DFT results

When C on Al's site in α-Al2O3 (space group R-3c) (net spin 2 μB at charge +3 and 1 μB at charge +2) is calculated with HISS + one-dimensional multiphonon theory with HSE06 coupling (remark: the repulsion is overstated; such values missed their lab check badly, and real capture can be far faster), the direct multiphonon capture cross-section at 300 K (hole capture at charge +2) is 1.1e-21 cm².
When the magnesium-germanium pair (Mg<sub>Si</sub>–Ge<sub>Si</sub>) in 4H-SiC (hk configuration on Si sites, total magnetic moment 1 μ_B for q = -1 and 0 μ_B for q = -2) is calculated with r²SCAN + one-dimensional multiphonon theory with HSE06 coupling (remark: the pair isn't bound at some charges; from an extrapolated curve; other routes probably dominate; such values missed their lab check badly, and real capture can be far faster), the direct multiphonon capture cross-section at 300 K (hole capture at charge -2) is 4.3e-16 cm².
We ran DD-r²SCAN + one-dimensional multiphonon theory with HSE06 coupling on tin on the hafnium site (Sn<sub>Hf</sub>) in hafnon (HfSiO<sub>4</sub>) (spin-polarized, total moment 1 μB at charge state +1 and 0 μB at charge state 0) (remark: from an extrapolated curve; such values missed their lab check badly, and real capture can be far faster) and found that its direct multiphonon capture cross-section at 300 K (hole capture at charge 0) is 1.9e-15 cm².
When mercury on the indium site (Hg<sub>In</sub>) in bixbyite In<sub>2</sub>O<sub>3</sub> (space group Ia-3) (In site, CN = 6 (O), d<sub>avg</sub> = 2.19 Å, M = 1 μB (q = 0), 0 μB (q = -1)) is calculated with r²SCAN + one-dimensional multiphonon theory with HSE06 coupling (remark: other routes probably dominate; such values missed their lab check badly, and real capture can be far faster), the direct multiphonon capture cross-section at 300 K (electron capture at charge 0) is 2.9e-20 cm².
When the titanium-magnesium pair (Ti<sub>Hf</sub>–Mg<sub>Hf</sub>) in monoclinic HfO<sub>2</sub> (space group P2<sub>1</sub>/c) (spin-polarized, total moment 1 μB at charge state -1 and 0 μB at charge state -2) is calculated with r²SCAN + one-dimensional multiphonon theory with HSE06 coupling (remark: one charge is never the lowest (negative U); the host also self-traps holes; from an extrapolated curve; near or past the s-wave limit, so it only shows fast capture; such values missed their lab check badly, and real capture can be far faster), the direct multiphonon capture cross-section at 300 K (hole capture at charge -2) is 1.8e-13 cm².
When the vacancy-oxygen pair (Vac<sub>N</sub>–O<sub>N</sub>) in beta-Si<sub>3</sub>N<sub>4</sub> (space group P6<sub>3</sub>/m) (at N sites with 3 Si neighbors (average 1.73 Å) and 3 Si neighbors (average 1.74 Å), spin moment 0 μB in the 0 charge state and 1 μB in the -1 charge state, with the 0 charge state in a metastable structure) is calculated with DD-r²SCAN + one-dimensional multiphonon theory with HSE06 coupling (remark: from an extrapolated curve; such values missed their lab check badly, and real capture can be far faster), the direct multiphonon capture cross-section at 300 K (electron capture at charge 0) is 2.7e-22 cm².
We ran r²SCAN + one-dimensional multiphonon theory with HSE06 coupling on a gold interstitial (Au<sub>i</sub>) in zinc blende GaAs (net magnetization 1 μB (q = 0), 0 μB (q = -1), metastable geometry for q = -1) (remark: one charge is never the lowest (negative U); other routes probably dominate; such values missed their lab check badly, and real capture can be far faster) and found that its direct multiphonon capture cross-section at 300 K (hole capture at charge -1) is 2.9e-24 cm².
We ran HISS + one-dimensional multiphonon theory with HSE06 coupling on barium on the zirconium site (Ba<sub>Zr</sub>) in monoclinic ZrO<sub>2</sub> (space group P2<sub>1</sub>/c) (spin-polarized, total moment 2 μB at charge state +2 and 1 μB at charge state +1) (remark: the same atoms are lower as another defect; the host also self-traps holes; from an extrapolated curve; such values missed their lab check badly, and real capture can be far faster) and found that its direct multiphonon capture cross-section at 300 K (hole capture at charge +1) is 1e-16 cm².
We ran DD-r²SCAN + one-dimensional multiphonon theory with HSE06 coupling on an oxygen interstitial (O<sub>i</sub>) in wurtzite AlN (spin-polarized, total moment 1 μB at charge state +1 and 0 μB at charge state 0) (remark: the same atoms are lower as another defect; such values missed their lab check badly, and real capture can be far faster) and found that its direct multiphonon capture cross-section at 300 K (hole capture at charge 0) is 1.5e-15 cm².
We ran r²SCAN + one-dimensional multiphonon theory with HSE06 coupling on a carbon interstitial (C<sub>i</sub>) in Si-I (spin-polarized, total moment 1 μB at charge state +1 and 0 μB at charge state 0) (remark: other routes probably dominate; such values missed their lab check badly, and real capture can be far faster) and found that its direct multiphonon capture cross-section at 300 K (electron capture at charge +1) is 2.1e-21 cm².
When ruthenium on the zinc site (Ru<sub>Zn</sub>) in zincite (ZnO) (net magnetization 4 μB (q = +2), 5 μB (q = +1), metastable geometry for q = +2) is calculated with HISS + one-dimensional multiphonon theory with HSE06 coupling (remark: a lower electronic state was found; one vibration describes it poorly; other routes probably dominate; such values missed their lab check badly, and real capture can be far faster), the direct multiphonon capture cross-section at 300 K (hole capture at charge +1) is 4.5e-23 cm².
When carbon on the oxygen site (C<sub>O</sub>) in hexagonal La<sub>2</sub>O<sub>3</sub> (space group P-3m1) (net magnetization 1 μB (q = +1), 2 μB (q = 0), metastable geometry for q = +1) is calculated with DD-r²SCAN + one-dimensional multiphonon theory with HSE06 coupling (remark: one charge is never the lowest (negative U); a lower electronic state was found; the host also self-traps holes; depends on where the coupling is taken; such values missed their lab check badly, and real capture can be far faster), the direct multiphonon capture cross-section at 300 K (hole capture at charge 0) is 7.7e-23 cm².
We ran HISS + one-dimensional multiphonon theory with HSE06 coupling on nickel on the tin site (Ni<sub>Sn</sub>) in cassiterite (SnO<sub>2</sub>) (spin-polarized, total moment 1 μB at charge state +1 and 0 μB at charge state 0) (remark: near or past the s-wave limit, so it only shows fast capture; such values missed their lab check badly, and real capture can be far faster) and found that its direct multiphonon capture cross-section at 300 K (hole capture at charge 0) is 5e-14 cm².
We ran r²SCAN + one-dimensional multiphonon theory with HSE06 coupling on nitrogen on the oxygen site (N<sub>O</sub>) in HfZrO<sub>4</sub> (space group Pc) (O site, CN = 2 Hf + 1 Zr, ⟨d⟩ = 2.11 Å, M = 1 μB (q = 0) and 0 μB (q = -1), metastable geometry for q = -1) (remark: one charge is never the lowest (negative U); such values missed their lab check badly, and real capture can be far faster) and found that its direct multiphonon capture cross-section at 300 K (electron capture at charge 0) is 2.2e-22 cm².
When the vacancy-aluminum pair (Vac<sub>O</sub>–Al<sub>Ga</sub>) in InGaZnO<sub>4</sub> (space group P2/m) (ordered cation arrangement, at the O site with 1 Ga and 3 In nearest neighbours, mean distance 2.15 Å, net magnetization 1 μB in charge state +1 and 0 μB in charge state 0, metastable structure in charge state 0) is calculated with HSE06 + one-dimensional multiphonon theory (remark: one charge is never the lowest (negative U); the pair isn't bound at some charges; such values missed their lab check badly, and real capture can be far faster), the direct multiphonon capture cross-section at 300 K (electron capture at charge +1) is 3.3e-14 cm², the direct multiphonon capture cross-section at 150 K (electron capture at charge +1) is 5e-15 cm², the direct multiphonon capture coefficient at 300 K (electron capture at charge +1) is 7.7e-07 cm³/s and the activation energy of the capture cross-section near 300 K (electron capture at charge +1) is 0.06 eV.
When P on Si's site next to interstitial H in alpha-quartz SiO2 (space group P3221) (net spin 0 μB at charge +2 and 1 μB at charge +1) is calculated with HISS + one-dimensional multiphonon theory with HSE06 coupling (remark: it has rearranged away from the named sites; one charge is never the lowest (negative U); the pair isn't bound at some charges; one vibration describes it poorly; from an extrapolated curve; other routes probably dominate; near or past the s-wave limit, so it only shows fast capture; such values missed their lab check badly, and real capture can be far faster), the direct multiphonon capture cross-section at 300 K (electron capture at charge +2) is 5.9e-12 cm².